With HSE, we obtain for C_{i} in melt-quenched amorphous TiO2 (remark: this method missed its lab check; a learned potential made the glass) a standard deviation over sites of the vertical level above valence band (charge +2 to +3) of 0.31 eV. With HSE, we obtain for Va_{N} in melt-quenched amorphous SiN1.333 (remark: this method missed its lab check in oxides; a learned potential made the glass; only 5 of 12 sites gave a value) a standard deviation over sites of the vertical level above valence band (charge +1 to 0) of 0.29 eV.